DFT results

Calculations on the reaction CH3CH2OH* → CH3CHOH* + H* on Ru(0001) precovered with 1.9 (MeCp) per nm² (1.59 nm² cell) with RPBE//rev-vdW-DF2 (remark: the clean surface's cell may differ in width) yield a transition-state energy relative to that on the clean surface, both referenced to the gas phase of 0.38 eV.
With r²SCAN+rVV10//rev-vdW-DF2, we obtain for the reaction N2O* → NO* + N* on Mo(110) precovered with 2.7 CH2CHCH2 per nm² (1.12 nm² cell) (remark: the same calculation in rev-vdW-DF2 missed its lab check on clean surfaces' barriers; the clean surface's value is doubtful) a transition-state energy relative to that on the clean surface, both referenced to the gas phase of -0.25 eV.